Relaxed structures from a DFT study of Ag on Al's site in Ga7AlAs8 (F-43m)

They can include metastable forms and reference structures, such as a clean host or a free molecule. Learned potentials proposed many of the starting structures, and made any amorphous part.

A periodic cell (4 Al, 32 As and 28 Ga atoms), relaxed in r2SCAN:
64
Lattice="0 11.3396 0 -11.3396 0 0 0 0 11.3396" pbc="T T T"
Ga 0 0 0
Ga -8.504 2.836 -0.001
Ga -5.67 5.67 0
Al -0.005 5.664 0.005
Ga -2.834 8.506 -0.001
Al -5.675 11.334 0.005
As -7.087 1.42 1.417
As -1.417 1.419 1.417
As -9.92 4.253 1.417
As -4.25 4.253 1.417
As -7.087 7.089 1.417
As -1.416 7.089 1.417
As -9.92 9.922 1.417
As -4.25 9.923 1.417
Ga -8.505 0.006 2.835
Ga -2.834 0.001 2.834
Ga -11.334 2.835 2.835
Ga -5.669 2.836 2.834
Ga -8.504 5.671 2.834
Ga -2.835 5.676 2.835
Ga -5.664 8.505 2.835
Ga 0.001 8.506 2.834
As -9.93 1.41 4.26
As -4.254 1.416 4.254
As -7.087 4.253 4.25
As -1.417 4.253 4.25
As -9.924 7.086 4.254
As -4.26 7.08 4.26
As -7.087 9.922 4.25
As -1.417 9.923 4.25
Ga -5.67 -0.001 5.67
Ga -8.505 2.835 5.664
Ga -2.834 2.836 5.669
Al -5.675 5.665 5.675
Ga 0 5.67 5.67
Ga -8.504 8.506 5.669
Ga -2.835 8.504 5.664
Al -0.005 11.334 5.675
As -7.087 1.42 7.087
As -1.416 1.419 7.087
As -9.92 4.253 7.087
As -4.25 4.253 7.087
As -7.086 7.089 7.087
As -1.417 7.089 7.087
As -9.92 9.923 7.087
As -4.25 9.922 7.087
Ga -8.504 0.001 8.504
Ga -2.835 0.006 8.505
Ga -5.664 2.835 8.505
Ga 0.001 2.836 8.504
Ga -8.505 5.676 8.505
Ga -2.834 5.671 8.504
Ga -11.334 8.504 8.505
Ga -5.669 8.506 8.504
As -9.923 1.416 9.924
As -4.26 1.41 9.93
As -7.087 4.253 9.92
As -1.417 4.253 9.92
As -9.93 7.08 9.93
As -4.254 7.086 9.924
As -7.087 9.923 9.92
As -1.417 9.922 9.92
Ga -2.835 2.835 11.334
Ga -8.505 8.504 11.334

A periodic cell (1 Ag, 3 Al, 32 As and 28 Ga atoms, charge -2), relaxed in r2SCAN:
64
Lattice="0 11.3396 0 -11.3396 0 0 0 0 11.3396" pbc="T T T"
Al -0.002 5.67 0.001
Al -5.666 11.333 0.001
As -7.088 1.399 1.394
As -1.418 1.417 1.416
As -9.936 4.247 1.394
As -4.252 4.25 1.427
As -7.085 7.084 1.427
As -1.4 7.088 1.4
As -9.92 9.918 1.416
As -4.248 9.935 1.4
Ga -2.837 0.002 2.837
Ga -5.717 2.836 2.832
Ga 0.001 2.836 2.837
Ga -8.5 5.618 2.832
Ga -2.838 5.717 2.836
Ga -11.334 8.498 2.837
Ga -5.617 8.498 2.837
Ga -8.5 11.337 2.836
As -7.111 4.225 4.217
As -4.222 7.113 4.222
As -1.401 9.935 4.248
As -9.942 1.394 4.25
As -4.252 1.429 4.251
As -1.428 4.251 4.251
As -9.906 7.083 4.251
As -7.085 9.909 4.25
Ga -8.495 2.841 5.61
Ga -2.838 8.499 5.617
Ga -5.668 -0.001 5.666
Ga -2.833 2.835 5.716
Ga -11.337 5.669 5.666
Ag -5.657 5.679 5.66
Ga -8.5 8.504 5.715
Al -0.001 11.334 5.665
As -7.079 1.436 7.079
As -1.395 1.399 7.087
As -4.216 4.224 7.111
As -9.9 4.257 7.079
As -7.112 7.12 7.111
As -1.428 7.084 7.084
As -9.936 9.94 7.088
As -4.252 9.909 7.084
Ga -8.494 0.01 8.492
Ga -11.326 2.842 8.491
Ga -5.61 2.84 8.495
Ga -2.832 5.618 8.499
Ga -8.496 5.726 8.495
Ga -5.717 8.504 8.499
Ga 0 8.499 8.498
Ga -2.837 11.336 8.499
As -9.917 1.419 9.917
As -4.251 1.393 9.942
As -1.394 4.247 9.934
As -7.079 4.257 9.899
As -9.943 7.086 9.942
As -4.253 7.083 9.905
As -7.089 9.941 9.934
As -1.417 9.918 9.92
Ga -11.336 0 11.336
Ga -8.492 2.843 11.326
Ga -2.838 2.837 11.337
Ga -5.667 5.669 11.336
Ga -8.499 8.498 11.338
Ga -2.839 8.498 11.333

A periodic cell (1 Ag, 3 Al, 32 As and 28 Ga atoms, atomic moments summing to 1.2 μB), relaxed in r2SCAN:
64
Lattice="0 11.3396 0 -11.3396 0 0 0 0 11.3396" pbc="T T T"
Ga -5.671 5.666 0
Al -0.004 5.681 0.001
Al -5.654 11.332 0
As -7.088 1.409 1.407
As -1.413 1.42 1.414
As -9.926 4.248 1.408
As -4.242 4.261 1.42
As -7.074 7.095 1.42
As -1.401 7.095 1.399
As -9.916 9.923 1.414
As -4.241 9.935 1.4
Ga -8.499 0.002 2.836
Ga -2.825 -0.001 2.824
Ga -11.335 2.837 2.835
Ga -5.661 2.84 2.827
Ga -8.496 5.676 2.828
Ga -2.829 5.719 2.828
Ga -11.337 8.511 2.824
Ga -5.615 8.507 2.829
As -9.939 1.398 4.249
As -4.249 1.413 4.246
As -7.144 4.191 4.227
As -1.421 4.262 4.242
As -9.923 7.087 4.247
As -4.228 7.107 4.228
As -7.074 9.915 4.241
As -1.401 9.935 4.24
Ga -2.829 8.507 5.616
Ga -5.67 -0.001 5.667
Ga -8.519 2.817 5.66
Ga -2.831 2.84 5.659
Ga -11.336 5.667 5.667
Ag -5.67 5.662 5.669
Ga -8.495 8.505 5.659
Al -0.003 11.332 5.655
As -7.086 1.415 7.084
As -1.41 1.412 7.089
As -9.922 4.249 7.085
As -4.229 4.193 7.146
As -7.141 7.105 7.144
As -1.42 7.092 7.072
As -9.923 9.925 7.089
As -4.243 9.916 7.071
Ga -8.5 0.002 8.498
Ga -2.835 0 8.499
Ga -11.334 2.836 8.499
Ga -5.662 2.817 8.518
Ga -8.519 5.674 8.518
Ga -2.829 5.679 8.497
Ga -11.336 8.5 8.498
Ga -5.658 8.508 8.496
As -9.92 1.416 9.922
As -4.249 1.399 9.935
As -1.41 4.246 9.923
As -7.086 4.25 9.921
As -9.937 7.087 9.935
As -4.251 7.086 9.925
As -7.091 9.926 9.923
As -1.413 9.923 9.916
Ga -11.335 0.001 11.336
Ga -8.498 2.838 11.336
Ga -2.835 2.836 11.335
Ga -8.5 8.501 11.335
Ga -2.825 8.511 11.336

A periodic cell (1 Ag, 3 Al, 32 As and 28 Ga atoms, charge +2), relaxed in r2SCAN:
64
Lattice="0 11.3396 0 -11.3396 0 0 0 0 11.3396" pbc="T T T"
Ga -11.334 0.005 0.002
Ga -8.5 2.839 0.004
Ga -2.834 2.843 0.004
Ga -5.671 5.668 0.005
Al -0.005 5.694 0.015
Ga -8.497 8.506 0.004
Ga -2.822 8.517 0.009
Al -5.645 11.334 0.015
As -7.099 1.414 1.422
As -1.418 1.421 1.424
As -9.925 4.24 1.422
As -4.245 4.269 1.431
As -7.071 7.095 1.431
As -1.405 7.101 1.412
As -9.919 9.922 1.424
As -4.239 9.934 1.413
Ga -8.497 0.004 2.843
Ga -2.822 0 2.831
Ga -11.336 2.842 2.843
Ga -5.64 2.844 2.834
Ga -8.496 5.699 2.834
Ga -2.826 5.725 2.835
Ga -5.614 8.513 2.835
Ga 0 8.517 2.831
As -7.151 4.188 4.244
As -1.406 9.934 4.247
As -9.937 1.402 4.253
As -4.252 1.409 4.261
As -1.425 4.269 4.254
As -9.93 7.088 4.261
As -4.25 7.089 4.255
As -7.071 9.914 4.253
Ga -2.828 8.511 5.623
Ga -5.672 0.005 5.68
Ga -8.523 2.816 5.681
Ga -2.83 2.847 5.651
Ga -11.335 5.667 5.68
Ag -5.685 5.654 5.693
Ga -8.492 8.51 5.651
Al -0.005 11.334 5.653
As -7.089 1.414 7.097
As -1.415 1.415 7.104
As -9.926 4.25 7.097
As -1.424 7.094 7.077
As -9.925 9.925 7.105
As -4.246 9.916 7.078
As -4.244 4.189 7.165
As -7.15 7.095 7.166
Ga -8.499 0.004 8.506
Ga -2.835 0.005 8.505
Ga -11.336 2.84 8.506
Ga -5.675 2.814 8.537
Ga -8.525 5.664 8.537
Ga -2.826 5.7 8.505
Ga -11.335 8.505 8.505
Ga -5.64 8.514 8.505
As -9.926 1.413 9.932
As -4.246 1.401 9.946
As -7.089 4.25 9.937
As -1.414 4.242 9.932
As -9.939 7.093 9.946
As -4.252 7.088 9.939
As -7.098 9.926 9.932
As -1.418 9.922 9.924

A periodic cell (1 Ag, 3 Al, 32 As and 28 Ga atoms, charge +2, atomic moments summing to 1.2 μB), relaxed in r2SCAN:
64
Lattice="0 11.3396 0 -11.3396 0 0 0 0 11.3396" pbc="T T T"
Ga -8.495 2.84 0.001
Al -0.001 5.687 0.001
Al -5.648 11.334 0
As -7.09 1.411 1.413
As -1.414 1.419 1.408
As -9.924 4.245 1.414
As -4.245 4.262 1.42
As -7.074 7.091 1.42
As -1.408 7.098 1.404
As -9.918 9.922 1.409
As -4.238 9.928 1.405
Ga -8.496 0.004 2.831
Ga -2.819 0.005 2.821
Ga -11.333 2.84 2.831
Ga -5.642 2.844 2.838
Ga -8.49 5.693 2.838
Ga -2.82 5.724 2.83
Ga -11.331 8.517 2.821
Ga -5.612 8.516 2.829
As -9.944 1.393 4.242
As -4.247 1.405 4.249
As -7.164 4.171 4.239
As -1.418 4.258 4.242
As -9.93 7.087 4.248
As -4.231 7.106 4.242
As -7.079 9.918 4.241
As -1.402 9.934 4.233
Ga -2.812 8.523 5.618
Ga -5.664 0.002 5.663
Ga -8.53 2.804 5.675
Ga -2.814 2.831 5.653
Ga -11.334 5.672 5.664
Ag -5.678 5.655 5.663
Ga -8.505 8.521 5.653
Al -0.002 11.334 5.66
As -7.095 1.402 7.094
As -1.411 1.407 7.09
As -9.933 4.241 7.093
As -4.232 4.175 7.125
As -7.159 7.103 7.124
As -1.418 7.092 7.073
As -9.928 9.924 7.09
As -4.244 9.918 7.073
Ga -2.828 0.005 8.502
Ga -11.337 2.833 8.506
Ga -5.663 2.818 8.516
Ga -8.517 5.672 8.515
Ga -2.829 5.688 8.489
Ga -11.331 8.509 8.502
Ga -5.648 8.508 8.488
Ga -8.503 11.338 8.507
As -9.921 1.415 9.925
As -4.25 1.4 9.934
As -7.092 4.244 9.922
As -1.42 4.245 9.918
As -9.935 7.085 9.934
As -4.256 7.081 9.916
As -7.091 9.916 9.919
As -1.416 9.921 9.918
Ga -11.331 0.005 11.335
Ga -2.831 2.841 11.335
Ga -5.664 5.672 11.337
Ga -8.495 8.505 11.335
Ga -2.823 8.513 11.33

A periodic cell (1 Ag, 3 Al, 32 As and 28 Ga atoms, charge -1, atomic moments summing to 0.6 μB), relaxed in r2SCAN:
64
Lattice="0 11.3396 0 -11.3396 0 0 0 0 11.3396" pbc="T T T"
As -7.086 1.409 1.402
As -1.411 1.416 1.409
As -9.922 4.243 1.403
As -4.244 4.258 1.413
As -7.074 7.091 1.416
As -1.404 7.086 1.388
As -9.916 9.922 1.409
As -4.244 9.927 1.389
Ga -11.337 2.838 2.836
Ga -5.66 2.836 2.833
Ga -8.495 5.672 2.835
Ga -2.831 5.716 2.829
Ga -5.614 8.503 2.831
Ga 0.001 8.502 2.817
Ga -8.494 11.337 2.835
Ga -2.83 11.334 2.819
As -9.937 1.395 4.243
As -4.24 1.408 4.246
As -7.137 4.193 4.217
As -1.426 4.253 4.243
As -9.924 7.093 4.246
As -4.229 7.101 4.216
As -7.082 9.906 4.242
As -1.4 9.931 4.232
Ga -2.834 8.501 5.608
Ga -8.514 2.819 5.655
Ga -2.804 2.809 5.69
Ga -11.335 5.661 5.66
Ag -5.664 5.665 5.676
Ga -8.519 8.523 5.693
Ga -5.673 11.336 5.658
Al -0.002 11.328 5.657
As -7.082 1.417 7.085
As -1.39 1.388 7.085
As -4.217 4.171 7.081
As -9.914 4.251 7.086
As -7.155 7.111 7.084
As -1.425 7.083 7.064
As -9.942 9.94 7.085
As -4.25 9.909 7.066
Ga -8.503 0.002 8.496
Ga -11.332 2.831 8.496
Ga -5.622 2.823 8.496
Ga -2.837 5.633 8.466
Ga -8.51 5.712 8.497
Ga -5.698 8.496 8.468
Ga -0.002 8.497 8.493
Ga -2.836 11.332 8.494
As -9.915 1.418 9.923
As -4.248 1.388 9.936
As -1.407 4.242 9.92
As -7.078 4.254 9.889
As -9.944 7.085 9.936
As -4.259 7.072 9.885
As -7.09 9.925 9.919
As -1.419 9.914 9.912
Ga -8.484 2.846 11.324
Ga -2.835 2.83 11.333
Ga -5.67 5.665 11.326
Al -0.001 5.672 11.336
Ga -8.502 8.498 11.333
Ga -2.839 8.493 11.318
Ga -11.337 11.336 11.331
Al -5.659 11.328 11.335

A periodic cell (1 Ag, 3 Al, 32 As and 28 Ga atoms, charge +1, atomic moments summing to 0.6 μB), relaxed in r2SCAN:
64
Lattice="0 11.3396 0 -11.3396 0 0 0 0 11.3396" pbc="T T T"
Ga -11.334 0.004 -0.001
Ga -5.67 5.667 0
Al -0.002 5.691 0
Al -5.646 11.332 0
As -7.091 1.412 1.409
As -1.416 1.421 1.412
As -9.923 4.245 1.41
As -4.242 4.265 1.42
As -7.07 7.094 1.421
As -1.404 7.093 1.399
As -9.915 9.922 1.412
As -4.242 9.932 1.399
Ga -8.495 0.004 2.837
Ga -11.332 2.841 2.836
Ga -5.639 2.844 2.835
Ga -8.491 5.696 2.836
Ga -2.824 5.721 2.834
Ga -5.614 8.512 2.834
Ga 0 8.516 2.821
Ga -2.82 11.336 2.821
As -9.939 1.398 4.244
As -4.244 1.405 4.246
As -7.153 4.181 4.232
As -1.422 4.259 4.242
As -9.931 7.091 4.246
As -4.24 7.095 4.236
As -7.076 9.914 4.242
As -1.401 9.935 4.237
Ga -2.825 8.512 5.616
Ga -5.669 0.002 5.666
Ga -8.523 2.812 5.675
Ga -2.817 2.832 5.659
Ga -11.334 5.666 5.667
Ag -5.679 5.655 5.674
Ga -8.504 8.518 5.658
Al -0.002 11.332 5.657
As -7.087 1.408 7.086
As -1.405 1.407 7.093
As -9.927 4.247 7.086
As -4.235 4.177 7.128
As -7.158 7.1 7.128
As -1.423 7.09 7.067
As -9.928 9.928 7.094
As -4.245 9.914 7.067
Ga -8.501 0.004 8.503
Ga -2.832 0.003 8.5
Ga -11.332 2.836 8.504
Ga -5.665 2.817 8.518
Ga -8.519 5.671 8.518
Ga -2.831 5.687 8.489
Ga -11.335 8.504 8.5
Ga -5.65 8.507 8.489
As -9.922 1.414 9.928
As -4.249 1.4 9.933
As -1.415 4.243 9.918
As -7.084 4.252 9.918
As -9.935 7.088 9.932
As -4.255 7.082 9.919
As -7.094 9.921 9.917
As -1.417 9.92 9.915
Ga -8.492 2.844 11.336
Ga -2.834 2.841 11.336
Ga -8.495 8.502 11.337
Ga -2.824 8.512 11.337

A periodic cell (1 Ag, 3 Al, 32 As and 28 Ga atoms, charge +1, atomic moments summing to 1.8 μB), relaxed in r2SCAN:
64
Lattice="0 11.3396 0 -11.3396 0 0 0 0 11.3396" pbc="T T T"
Ga -8.503 2.834 -0.001
Ga -5.656 5.68 0.005
Al 0.001 5.675 0.002
Al -5.661 11.336 0.002
As -7.088 1.415 1.41
As -1.41 1.418 1.415
As -9.921 4.249 1.411
As -4.242 4.254 1.419
As -7.082 7.095 1.419
As -1.402 7.096 1.397
As -9.918 9.927 1.415
As -4.241 9.933 1.397
Ga -8.496 0.007 2.835
Ga -2.822 0.006 2.824
Ga -11.329 2.84 2.835
Ga -5.659 2.838 2.832
Ga -8.498 5.678 2.832
Ga -2.816 5.73 2.83
Ga -11.33 8.514 2.824
Ga -5.605 8.519 2.831
As -4.25 1.409 4.245
As -7.151 4.185 4.237
As -1.419 4.257 4.239
As -9.927 7.086 4.245
As -4.225 7.11 4.225
As -7.079 9.917 4.238
As -1.405 9.931 4.236
As -9.941 1.395 4.251
Ga -2.82 8.516 5.621
Ga -5.661 0 5.669
Ga -8.52 2.815 5.674
Ga -2.827 2.836 5.651
Ga -11.336 5.675 5.669
Ag -5.667 5.667 5.667
Ga -8.499 8.509 5.65
Al -11.338 11.336 5.66
As -7.093 1.404 7.088
As -1.418 1.41 7.086
As -9.932 4.242 7.087
As -4.225 4.185 7.137
As -7.151 7.109 7.136
As -1.423 7.089 7.07
As -9.925 9.916 7.086
As -4.247 9.913 7.071
Ga -11.338 2.834 8.504
Ga -5.651 2.819 8.519
Ga -8.517 5.683 8.52
Ga -2.831 5.672 8.494
Ga -11.338 8.503 8.498
Ga -5.665 8.505 8.492
Ga -8.501 11.337 8.503
Ga -2.833 11.338 8.498
As -9.924 1.411 9.919
As -4.251 1.394 9.934
As -7.094 4.241 9.919
As -1.413 4.247 9.925
As -9.941 7.085 9.934
As -4.252 7.085 9.92
As -7.089 9.923 9.925
As -1.413 9.923 9.913
Ga -11.336 0.001 11.336
Ga -2.827 2.833 11.335
Ga -8.503 8.509 11.335
Ga -2.821 8.515 11.334

A periodic cell (1 Ag, 7 Al, 64 As and 56 Ga atoms, charge -1, atomic moments summing to 0.6 μB), relaxed in r2SCAN:
128
Lattice="-11.3396 0 11.3396 0 11.3396 11.3396 -11.3396 11.3396 0" pbc="T T T"
As -1.414 1.417 1.415
As -4.25 4.253 1.406
As -7.083 7.085 1.411
As -9.923 9.913 1.41
Ga -5.667 2.838 2.829
Ga -8.502 5.67 2.83
As -4.248 1.418 4.246
As -1.41 4.254 4.249
As -4.249 7.088 4.25
As -12.734 9.94 4.249
As -7.083 9.924 4.25
As -9.932 12.737 4.243
As -7.081 4.257 4.253
As -9.92 7.085 4.25
Ga -8.504 2.838 5.668
Ga -2.833 2.839 5.667
Al -5.668 5.678 5.668
Ga -14.164 8.521 5.652
Ga -8.503 8.506 5.667
Al -11.337 11.347 5.67
As -7.087 1.419 7.087
As -9.925 4.253 7.086
As -4.254 4.259 7.082
As -12.769 7.082 7.086
As -7.085 7.089 7.088
As -1.413 7.086 7.086
As -15.585 9.932 7.089
As -9.922 9.924 7.082
As -4.251 9.925 7.085
As -12.753 12.766 7.087
As -7.082 12.771 7.082
As -9.902 15.589 7.071
Ga -11.342 2.831 8.51
Ga -5.668 2.839 8.505
Ga -8.503 5.668 8.505
Ga -2.833 5.672 8.505
Ga -17.02 8.519 8.508
Ga -11.343 8.497 8.494
Ga -5.665 8.507 8.507
Ga -14.174 11.348 8.503
Ga -8.493 11.341 8.495
Ga -2.826 11.334 8.509
Ga -11.33 14.187 8.498
As -9.917 1.417 9.92
As -12.733 4.254 9.94
As -7.084 4.254 9.929
As -15.587 7.081 9.902
As -9.918 7.09 9.92
As -4.251 7.086 9.926
As -18.423 9.939 9.938
As -12.755 9.924 9.919
As -7.082 9.923 9.924
As -1.41 9.914 9.924
As -4.243 12.736 9.933
As -15.588 12.766 9.926
As -9.918 12.76 9.916
As -12.754 15.597 9.924
As -7.072 15.586 9.898
As -9.916 18.423 9.915
Ga -11.335 0 11.337
Al -11.337 5.674 11.338
Ga -14.182 8.498 11.328
Ga -8.494 8.497 11.346
Al -17.008 11.348 11.338
Ga -11.338 11.343 11.338
Al -5.668 11.347 11.336
Ga -19.847 14.174 11.347
Ga -8.497 14.186 11.327
Al -11.339 17.01 11.338
Ga -14.172 19.846 11.343
Ga -14.18 14.188 11.351
Ga -17.008 17.014 11.356
As -9.938 4.257 12.736
As -4.25 9.941 12.734
As -18.43 12.74 12.744
As -7.088 12.764 12.749
As -12.758 7.091 12.754
As -7.087 7.084 12.774
As -15.593 9.925 12.75
As -9.921 9.924 12.756
As -12.759 12.761 12.76
As -15.604 15.592 12.779
As -9.924 15.596 12.751
As -12.759 18.425 12.759
Ga -14.172 5.668 14.169
Ga -17.007 8.507 14.169
Ga -11.335 8.499 14.18
Ga -5.65 8.522 14.166
Ga -19.846 11.334 14.165
Ga -14.183 11.343 14.181
Ga -8.503 11.348 14.172
Ga -22.669 14.174 14.166
Ga -17.061 14.171 14.186
Ga -11.347 14.187 14.179
Ga -19.838 16.956 14.179
Ga -14.203 17.023 14.206
Ga -11.34 19.843 14.173
Ga -14.168 22.675 14.167
As -9.907 7.084 15.588
As -12.754 9.925 15.593
As -7.091 9.93 15.584
As -15.593 12.772 15.595
As -9.925 12.764 15.588
As -18.45 15.574 15.568
As -12.775 15.59 15.604
As -15.574 18.513 15.575
Ga -14.171 8.507 17.01
Ga -8.51 8.52 17.02
Al -11.339 11.347 17.006
Ga -5.669 11.338 17.006
Ga -17.007 11.351 17.008
Ga -19.834 14.167 16.953
Ga -22.665 17.014 17.007
Ag -17 17.012 17.01
Ga -11.349 17.012 17.008
Ga -14.181 14.168 17.062
As -9.94 9.94 18.424
As -12.742 12.738 18.432
As -18.442 18.509 18.441
As -15.564 15.569 18.454
Ga -16.952 14.165 19.833
Ga -19.811 17.018 19.811
Ga -14.174 16.953 19.837
Ga -22.672 19.844 19.841
Ga -19.845 22.674 19.845
Ga -14.165 14.171 22.669
Ga -17.007 17.012 22.66
Ga -19.84 19.843 22.671

A periodic cell (1 Ag, 7 Al, 64 As and 56 Ga atoms, charge -2), relaxed in r2SCAN:
128
Lattice="-11.3396 0 11.3396 0 11.3396 11.3396 -11.3396 11.3396 0" pbc="T T T"
Ga 0 0.002 0
As -1.418 1.419 1.418
As -4.251 4.251 1.409
As -7.089 7.09 1.408
As -9.923 9.923 1.419
Ga -5.666 2.833 2.833
Ga -8.507 5.675 2.833
Ga -2.834 5.667 2.834
Ga -5.675 8.507 2.833
As -7.09 9.932 4.25
As -4.252 1.41 4.252
As -7.088 4.253 4.253
As -1.409 4.251 4.251
As -9.931 7.09 4.251
As -4.255 7.087 4.254
As -12.741 9.94 4.257
As -9.94 12.741 4.259
Ga -8.507 2.833 5.674
Ga -2.833 2.833 5.666
Al -5.67 5.668 5.67
Ga -8.506 8.507 5.665
Ga -2.833 8.507 5.674
Al -11.34 11.339 5.668
As -7.088 1.409 7.088
As -9.931 4.251 7.089
As -4.253 4.253 7.088
As -12.779 7.084 7.083
As -7.085 7.086 7.085
As -1.408 7.09 7.089
As -15.594 9.899 7.084
As -9.921 9.922 7.088
As -4.25 9.932 7.09
As -12.757 12.757 7.087
As -7.084 12.779 7.084
As -9.9 15.594 7.085
Ga -5.674 2.833 8.507
Ga -8.506 5.666 8.506
Ga -2.833 5.675 8.507
Ga -11.349 8.491 8.491
Ga -5.665 8.506 8.506
Ga -14.187 11.329 8.492
Ga -8.492 11.349 8.492
Ga -11.331 14.187 8.493
As -9.922 1.419 9.922
As -12.741 4.259 9.939
As -7.089 4.251 9.931
As -15.595 7.083 9.901
As -9.922 7.088 9.922
As -4.251 7.089 9.931
As -18.423 9.939 9.937
As -12.76 9.918 9.92
As -7.088 9.922 9.921
As -1.419 9.923 9.922
As -4.259 12.741 9.941
As -15.592 12.757 9.923
As -9.92 12.759 9.92
As -12.757 15.592 9.922
As -7.085 15.595 9.9
As -9.938 18.423 9.938
Al -11.339 5.668 11.34
Ga -14.188 8.492 11.331
Ga -8.491 8.491 11.349
Al -17.011 11.338 11.338
Ga -11.339 11.337 11.34
Al -5.669 11.338 11.34
Ga -14.187 14.187 11.349
Ga -8.493 14.187 11.33
Al -11.339 17.012 11.339
Ga -19.851 14.169 11.35
Ga -17.008 17.008 11.36
Ga -14.168 19.851 11.35
As -9.938 4.258 12.741
As -4.257 9.939 12.742
As -18.42 12.741 12.739
As -12.739 18.422 12.739
As -12.757 7.087 12.757
As -7.083 7.083 12.779
As -15.592 9.922 12.758
As -9.919 9.918 12.761
As -12.759 12.759 12.76
As -7.087 12.757 12.757
As -15.594 15.595 12.781
As -9.922 15.592 12.757
Ga -11.33 8.491 14.188
Ga -14.188 11.349 14.187
Ga -8.491 11.329 14.188
Ga -19.851 11.352 14.168
Ga -22.669 14.169 14.168
Ga -17.064 14.185 14.186
Ga -11.348 14.187 14.187
Ga -19.833 16.955 14.185
Ga -14.184 17.067 14.184
Ga -16.954 19.834 14.184
Ga -11.35 19.851 14.168
Ga -14.168 22.67 14.169
As -9.901 7.083 15.596
As -12.758 9.922 15.592
As -7.084 9.899 15.595
As -15.596 12.78 15.596
As -9.922 12.757 15.592
As -18.449 15.571 15.57
As -12.78 15.595 15.594
As -15.57 18.451 15.569
Al -11.338 11.338 17.011
Ga -17.009 11.359 17.009
Ga -19.834 14.185 16.954
Ga -22.659 17.009 17.011
Ag -17.006 17.007 17.01
Ga -11.36 17.009 17.008
Ga -14.184 19.834 16.954
Ga -17.009 22.658 17.01
Ga -14.184 14.185 17.064
Ga -19.834 19.833 17.064
As -9.937 9.938 18.423
As -12.739 12.74 18.42
As -18.448 18.449 18.448
As -15.569 15.569 18.451
Ga -16.954 14.184 19.834
Ga -14.185 16.956 19.834
Ga -19.834 17.066 19.834
Ga -17.064 19.833 19.834
Ga -14.168 11.353 19.851
Ga -11.351 14.169 19.851
Ga -22.669 19.852 19.851
Ga -19.851 22.671 19.851
Ga -14.168 14.169 22.668
Ga -17.01 17.009 22.659
Ga -19.851 19.853 22.669

A periodic cell (8 Al, 64 As and 56 Ga atoms), relaxed in r2SCAN:
128
Lattice="-11.3396 0 11.3396 0 11.3396 11.3396 -11.3396 11.3396 0" pbc="T T T"
Ga 0.001 -0.001 0
Ga -5.67 5.669 0
As -1.417 1.417 1.417
As -4.252 4.252 1.418
As -7.087 7.087 1.417
As -9.922 9.922 1.418
Ga -2.835 -0.002 2.835
Ga -5.672 2.835 2.835
Ga -8.505 5.668 2.835
As -4.253 1.417 4.253
As -7.087 4.254 4.253
As -1.418 4.252 4.252
As -9.923 7.087 4.253
As -4.255 7.086 4.255
As -12.756 9.924 4.253
As -7.088 9.922 4.252
As -9.925 12.755 4.255
Ga -5.669 0 5.67
Ga -8.504 2.835 5.667
Ga -2.835 2.835 5.672
Ga -11.339 5.669 5.67
Al -5.67 5.669 5.67
Ga 0 5.669 5.67
Ga -14.174 8.505 5.667
Ga -8.505 8.505 5.672
Al -11.34 11.339 5.67
Ga -5.67 11.339 5.67
As -7.087 1.417 7.087
As -9.922 4.252 7.088
As -4.253 4.254 7.086
As -12.757 7.087 7.087
As -7.085 7.086 7.085
As -1.417 7.087 7.087
As -15.592 9.922 7.088
As -9.923 9.924 7.086
As -4.252 9.922 7.088
As -12.755 12.756 7.085
As -7.087 12.757 7.087
As -9.922 15.592 7.088
Ga -8.505 -0.002 8.505
Ga -11.342 2.835 8.505
Ga -5.667 2.835 8.504
Ga -14.175 5.668 8.505
Ga -8.504 5.673 8.504
Ga -2.835 5.668 8.505
Ga -17.012 8.505 8.505
Ga -11.337 8.505 8.504
Ga -5.672 8.504 8.505
Ga -14.174 11.343 8.505
Ga -8.505 11.338 8.505
Ga -11.342 14.174 8.505
As -9.923 1.418 9.923
As -12.756 4.254 9.923
As -7.088 4.252 9.922
As -15.593 7.087 9.923
As -9.925 7.086 9.925
As -4.253 7.087 9.923
As -18.426 9.924 9.923
As -12.758 9.922 9.922
As -7.086 9.924 9.923
As -1.418 9.922 9.922
As -15.595 12.755 9.925
As -9.923 12.757 9.923
As -4.255 12.756 9.925
As -12.756 15.594 9.923
As -7.088 15.592 9.922
As -9.925 18.425 9.925
Ga -14.174 2.835 11.337
Ga -8.505 2.835 11.342
Al -11.34 5.669 11.34
Ga -5.669 5.669 11.339
Ga -19.844 8.505 11.337
Ga -14.175 8.505 11.342
Ga -8.504 8.505 11.337
Ga -2.835 8.505 11.342
Al -17.01 11.338 11.34
Ga -11.34 11.339 11.339
Al -5.67 11.338 11.34
Ga -14.174 14.175 11.337
Ga -8.505 14.175 11.342
Al -11.34 17.008 11.34
As -9.923 4.254 12.756
As -12.755 7.086 12.755
As -7.087 7.087 12.757
As -15.593 9.924 12.756
As -9.922 9.922 12.758
As -4.253 9.924 12.756
As -18.425 12.756 12.754
As -12.757 12.757 12.757
As -7.085 12.756 12.754
As -15.592 15.592 12.758
As -9.923 15.594 12.756
As -12.755 18.426 12.754
Ga -11.337 2.835 14.174
Ga -14.174 5.673 14.174
Ga -8.505 5.668 14.175
Ga -17.007 8.505 14.174
Ga -11.342 8.505 14.175
Ga -5.667 8.505 14.174
Ga -19.844 11.343 14.174
Ga -14.175 11.338 14.174
Ga -8.504 11.343 14.174
Ga -17.012 14.174 14.175
Ga -11.337 14.175 14.174
Ga -14.174 17.013 14.174
Ga -11.342 19.844 14.175
As -9.923 7.087 15.592
As -12.756 9.924 15.593
As -7.088 9.922 15.592
As -15.592 12.757 15.592
As -9.925 12.756 15.595
As -18.426 15.594 15.593
As -12.758 15.592 15.592
As -15.595 18.425 15.594
Ga -14.174 8.505 17.007
Ga -8.505 8.505 17.012
Al -11.34 11.338 17.01
Ga -19.844 14.175 17.007
Ga -14.175 14.174 17.012
Al -17.01 17.008 17.01
As -9.923 9.924 18.426
As -12.755 12.756 18.424
As -15.593 15.594 18.426
As -18.424 18.426 18.424
Ga -14.174 11.343 19.844
Ga -17.007 14.175 19.844
Ga -19.844 17.013 19.844
Ga -22.677 19.844 19.844
